First-principles data

Formula; Symmetry; Case; Theory; Remark; Result
Cd2HgO3; R-3m; N replacing O (N_O), 6c lattice site at (0, 0, 0.07) in reduced coordinates; r2SCAN with HSE06 band edges; further charges may be stable; "unpaired electrons (charge +1) 2; unpaired electrons (charge 0) 1"
MgBeS2; I-42d; (102) surface, ending in S over Mg2Be2S2; DFT (r2SCAN); -; surface energy 0.6 J/m2